Within HSE06 hybrid DFT, a substitutional Zn impurity at the Si site (ZnSi) in beta-silicon carbide (3C polytype, charge 0, spin 1, about C3v symmetry, nucleus: Si with 4 C at 1.85 to 1.89 Å, 1.85 Å from the atom with the most spin, mean of 3 alike) (remark: the isotropic part lacks core polarization) is found to have an isotropic hyperfine interaction with the ²⁹Si nucleus of 11.2 MHz and a ²⁹Si anisotropic hyperfine parameter b (with A∥ = a + 2b) of 0.18 MHz.